HSE run on CaY2ZrO6 in R3, no. 146 finished: calculated widest gap near the Fermi level = 6.240 eV, calculated gap between filled and empty levels = 6.240 eV
r²SCAN run on Pd8Zn2As(001) surface in Immm, no. 71, thickness t = 19.7 Å finished: surface energy = 1.43 J/m²
HSE run on Co2CuSn4(0001) surface in R-3m, no. 166, thickness t = 8.7 Å finished: calculated band gap = 0.00 eV
HSE run on La2Au2Al in P4/mbm, neutral Al vacancy, 30-atom cell finished: density of states within about 0.4 eV of the Fermi level = 0.585 states/eV per atom
rVV10 run on Ge4SSe3 in Pc, no. 7, Se_S^{×}, 32-atom supercell, referenced to the pure elements finished: formation energy = 0.32 eV
GGA-PBEsol run on fluorite-type CoSi2 in Fm-3m, Mo substituting for Co, 1 in 8 finished: substitution energy = 2.17 eV
vdW-DF3-opt2 run on RbCu4Se3 in P4/mmm, no. 123, Cd_Cu, 1 in every 16 substituted finished: density of states within about 0.4 eV of the Fermi level = 0.396 states/eV per atom
HSE run on Sc3VO7 in C2221, no. 20, Sn_V, 1 in every 4 substituted finished: calculated widest gap near the Fermi level = 2.950 eV, calculated gap between filled and empty levels = 0.000 eV
PBEsol+DMFT run on TaNbGa in Fmm2, no. 42 finished: largest lasting moment of a d shell in the paramagnet = 0.158 μB, largest instantaneous moment of a d shell = 1.733 μB, mass enhancement of the quasiparticles = 1.065
r²SCAN run on YPt2Pd3(0001) surface in R-3m, no. 166, thickness t = 21.1 Å finished: surface energy = 1.54 J/m²
GGA-PBEsol run on Ti4MnAu3 in P4/mmm, no. 123 (remark: doubtful) finished: largest spin moment on one atom = 0.485 μB
HSE run on wolframite-type InVO4(001) surface, thickness t = 4.9 Å finished: calculated smallest direct gap = 4.337 eV